CrAlSe3 (P21/m), sheet, 1 layer
functional: rVV10
net spin moment: 0.6 μ_B/atom

(100)-oriented ScGdSi surface (I4/mmm), slab thickness = 4.2 Å
functional: hybrid DFT (HSE06)
net spin moment: 2.7 μ_B/atom

Fe4Pd4Ni5, (100) film, about 9 Å thick (on the ordered crystal's own axes)
functional: DFT-PBEsol
net spin moment: 1.3 μ_B/atom

(0001)-oriented hexagonal TbH3O3 surface (P63/m), slab thickness = 3.5 Å
functional: hybrid DFT (HSE06)
net spin moment: 0.9 μ_B/atom

(110)-oriented Ni2Pt5Co2Fe surface (P2/m), slab thickness = 9.2 Å
functional: DFT (r2SCAN)
net spin moment: 1.2 μ_B/atom

(001)-oriented Sn6Fe4Mg surface (I-42m), slab thickness = 9.5 Å
functional: DFT-PBEsol
net spin moment: 0.7 μ_B/atom

(010)-oriented Ti2CoS4 surface (C2/m), slab thickness = 5.0 Å
functional: DFT-PBEsol
net spin moment: 0.1 μ_B/atom

MnY2KO5 (Immm)
functional: r2SCAN+rVV10
net spin moment: 0.4 μ_B/atom

(110)-oriented Mn2TaGe surface (Fm-3m), slab thickness = 8.3 Å
functional: WC
net spin moment: 1.1 μ_B/atom

(100)-oriented MnInF3 surface (Ama2), slab thickness = 8.1 Å
functional: DFT-PBEsol
remark: not the ground state
net spin moment: 1.0 μ_B/atom

CrHf2B6 (P6/mmm)
functional: DFT-PBEsol
net spin moment: 0.2 μ_B/atom

H2MnOCl2 (Pnma), (100) surface, 8.9 Å film
functional: DFT-PBEsol
net spin moment: 0.8 μ_B/atom

(10-10)-oriented SnPdU surface (P63/mmc), slab thickness = 8.5 Å
functional: DFT-PBEsol
net spin moment: 0.9 μ_B/atom

CuMgP2O7 (C2/c)
functional: hybrid DFT (HSE06)
net spin moment: 0.1 μ_B/atom

CuFeSb, (11-20) film, about 8 Å thick
functional: DFT (r2SCAN)
net spin moment: 1.0 μ_B/atom

Co3Pd, (0001) film, about 8 Å thick
functional: DFT (LDA)
net spin moment: 1.4 μ_B/atom

UZrS2Se2 (Pmn21)
functional: r2SCAN+SOC
net spin moment: 0.3 μ_B/atom

(110)-oriented PtCoFe surface (I4mm), slab thickness = 7.6 Å
functional: DFT-PBEsol
net spin moment: 1.7 μ_B/atom

(10-11)-oriented Sn4Mn6LaGe2 surface (P6/mmm), slab thickness = 12.2 Å
functional: DFT-PBEsol
net spin moment: 1.1 μ_B/atom

Ag2PdCoF6 (P-1), (110) surface, 12.8 Å film
functional: HSEsol
net spin moment: 0.3 μ_B/atom

(10-10)-oriented CmCl3 surface (P63/m), slab thickness = 19.1 Å
functional: DFT-PBEsol
net spin moment: 1.8 μ_B/atom

(001)-oriented CeSI surface (Pbca), slab thickness = 3.7 Å
functional: optPBE-vdW
net spin moment: 0.3 μ_B/atom

Co3Pd2Ni3 (R3m)
functional: OFR2
net spin moment: 1.0 μ_B/atom

Pd2Pt5Fe5, (100) surface slab, thickness ≈ 12 Å, indices referred to the ordered cell, Mn substituted for the outermost Fe
functional: hybrid DFT (HSE06)
net spin moment: 1.7 μ_B/atom